DFT results

At the DFT-PBEsol level, osmium ditelluride (Pa-3) shows an average linear CTE at 300 K from full quasi-harmonic PBEsol calculations of 6.5 ×10⁻⁶ K⁻¹ and a fraction of the positive contribution to thermal expansion canceled by modes with negative Grüneisen parameters at 300 K (PBEsol) of 0.00 %.

At the DFT-PBEsol level, Sc2WCoOs4B2 (P4/mbm) shows an average linear CTE at 300 K from full quasi-harmonic PBEsol calculations of 6.3 ×10⁻⁶ K⁻¹ and a fraction of the positive contribution to thermal expansion canceled by modes with negative Grüneisen parameters at 300 K (PBEsol) of 0.00 %.